Interstitial Ar in alpha-GeTe (R3m) was studied in r2SCAN+rVV10 (remark: the guest may have taken a host atom's site), where its d_NN(Ar–Ge) at q = 0 equals 3.06 Å and its d_NN(Ar–Te) at q = -2 equals 3.21 Å.